With DFT (r2SCAN), we obtain for Ca3Cu4Sn7 (C2/m) a worst-axis ρ_0λ of 30.7 ×10⁻¹⁶ Ω m².
Calculations on Sc5Zr (Cm) with DFT (r2SCAN) yield a N_3d(E_F) of Sc in states/(eV·Sc atom) of 0.73 and a N_4d(E_F) of Zr in states/(eV·Zr atom) of 0.90.